Simulation summary

K2S (Fm-3m), P on S's site / r2SCAN+rVV10, against HSE06's band edges / defect's donor level, below the conduction-band bottom 2.72 eV / defect's acceptor level, above the valence-band top 2.33 eV / defect's deepest level, from the nearer band edge 1.03 eV
Be3CdPo4 (I-42m, tetragonal), H(i) center / r2SCAN+rVV10, against HSE06's band edges / defect's donor level, below the conduction-band bottom 1.39 eV / defect's acceptor level, above the valence-band top 0.29 eV / defect's deepest level, from the nearer band edge 0.29 eV / formation energy of interstitial H⁺ at the valence-band top 1.48 eV